Computed values

| Crystal | Case | Theory | Remark | Energy of the transition state relative to the gas-phase reactant [eV] |
|---|---|---|---|---|
| CH3CH2OH(ads) → CH3CHOH(ads) + H(ads) on Ru(0001) at an O precoverage of 9.8 nm⁻² | periodic surface cell of 1.02 square nanometres | RPBE//rev-vdW-DF2 | the barrier may be too high, as the path starts above the reactants' lowest state; any barrier to entering the layer is left out | 1.17 |